Calculated properties

compound & symmetry & system & theory & remark & result \\
\hline
δ-SnAu (10$\bar{1}$0) & P6$_3$/mmc, No. 194 & film 7.5 angstroms in thickness & PBEsol & doubtful & DOS near E$_F$ (about ±0.2 eV) 0.576 states/eV per atom \\
D022 niobium trialuminide (100) & - & film 3.8 angstroms in thickness & PBE & - & DOS near E$_F$ (about ±0.2 eV) 0.959 states/eV per atom \\
Sc3In & Pm-3m & - & PBE & - & DOS near E$_F$ (about ±0.2 eV) 1.774 states/eV per atom; average electron speed at the Fermi level 1.807 10⁵ m/s \\
palladium (111) & - & film 4.5 angstroms in thickness & LDA (VWN) & - & DOS near E$_F$ (about ±0.2 eV) 2.344 states/eV per atom \\
CaF2-type platinum dialuminide (111) & - & film 13.6 angstroms in thickness & PW91 & doubtful & DOS near E$_F$ (about ±0.2 eV) 0.444 states/eV per atom \\
SbP$_2$ & P2$_1$/m, No. 11 & freestanding sheet, 1L & PBE+D3(BJ) & - & DOS near E$_F$ (about ±0.2 eV) 0.306 states/eV per atom \\
Ni$_3$Nb & Pmmn, No. 59 & - & r2SCAN & - & DOS near E$_F$ (about ±0.2 eV) 0.623 states/eV per atom \\
Ru$_2$LaP$_2$ (101) & I4/mmm, No. 139 & film 3.8 angstroms in thickness & PW91 & - & DOS near E$_F$ (about ±0.2 eV) 1.028 states/eV per atom \\
chromium dioxide & - & film with its surfaces parallel to the (001) planes, thickness: approx. 7 Å & PBEsol & - & DOS near E$_F$ (about ±0.2 eV) 0.167 states/eV per atom; spin polarisation near the Fermi level 82.99 %; largest atomic spin magnetic moment 2.609 μB \\
NbTiGe$_4$ (110) & F222, No. 22 & film 8.7 angstroms in thickness & PBE & - & DOS near E$_F$ (about ±0.2 eV) 0.718 states/eV per atom \\
PdAu & - & (11-20) film, about 7 Å thick ({110} on the underlying cubic axes), with Pt for the outermost Pd & r2SCAN & doubtful & DOS near E$_F$ (about ±0.2 eV) 0.823 states/eV per atom \\
HfSn & - & (11-20) film, about 8 Å thick, with Rh for the outermost Hf & LDA & - & DOS near E$_F$ (about ±0.2 eV) 0.597 states/eV per atom \\
ZrCo$_2$Si$_2$ (100) & I4/mmm, No. 139 & film 7.4 angstroms in thickness & PBEsol & - & DOS near E$_F$ (about ±0.2 eV) 1.016 states/eV per atom \\
ordered IrGe$_{0.5}$Si$_{0.5}$ & P2$_1$, No. 4 & - & PBE & doubtful & DOS near E$_F$ (about ±0.2 eV) 0.121 states/eV per atom \\
RuZrSi$_2$ (010) & Pmc2$_1$, No. 26 & film 7.1 angstroms in thickness & r2SCAN & - & DOS near E$_F$ (about ±0.2 eV) 0.696 states/eV per atom \\
rhodium (311) & - & film 11.4 angstroms in thickness & PBE & - & DOS near E$_F$ (about ±0.2 eV) 1.562 states/eV per atom \\